Computed values

GGA-PBEsol predicts that a 2D sheet of ZrSnSe2Te2 has an E_vac − EF of 5.41 eV.

r²SCAN gives hexagonal TiMoN2 (space group No. 174) ((0001) in-plane biaxial strain of +1.6%) an a-axis length of 5.159 Å, a unit-cell parameter c of 5.621 Å, a theoretical density of 6.608 g/cc, an average nearest-neighbor distance of 2.028 Å, a shortest Ti nearest-neighbour distance of 1.974 Å and a maximum distance from Ti to its first-shell neighbors of 2.142 Å.

rev-vdW-DF2 gives monoclinic PbGeO2 (space group No. 8) (under 2 GPa pressure) a calculated smallest direct gap of 1.449 eV.

RPBE gives α-LiAlO2 (-1% [0001] uniaxial strain) a strain energy per atom of 0.646 meV per atom and an applied uniaxial stress (σ > 0 for tension) of -2.442 GPa.

GFN1-xTB (tight binding) gives trigonal TaSi3C4 (space group No. 156) a volume per atom of 11.9 Å^3/atom.

GGA-PBEsol predicts that In2PSb (space group P-4m2) (remark: doubtful) has a c44 of 30.53 GPa, a Poisson's ratio (Hill) of 0.318, a calculated Vickers hardness (empirical relation) of 3.306 GPa, an aggregate compressional wave velocity VP of 3.915 km s⁻¹, a shear sound speed (polycrystalline) of 2.024 km s⁻¹ and a ΘD (elastic) of 217.8 K.

PBE+D3(BJ) predicts that trigonal TiSnTe4 (space group No. 156) has a theoretical density of 6.628 g/cc, an average nearest-neighbor distance of 2.852 Å, an a-axis length of 3.923 Å, a unit-cell parameter c of 12.73 Å and an average of the 6 shortest interatomic distances from the Ti site of 2.788 Å.

DFT-LDA gives hexagonal RbC8 (space group No. 191) (-1% [0001] uniaxial strain) a N(E) within ~0.2 eV of EF of 0.234 states/eV per atom, a strain energy per atom of 0.268 meV per atom and an applied uniaxial stress (σ > 0 for tension) of -0.506 GPa.